| Crystal | System | Theory | Remark | Q_Bader(adsorbate), net [e] | Change in vacuum level on adsorption [eV] |
|---|---|---|---|---|---|
| pyridine adsorbed on bare tetragonal SrTiO3(001), SrO-ended | coverage 0.83 × 10¹⁴ cm⁻², molecular state | r²SCAN+rVV10 | the real surface's reconstruction is left out | -0.03 | -0.30 |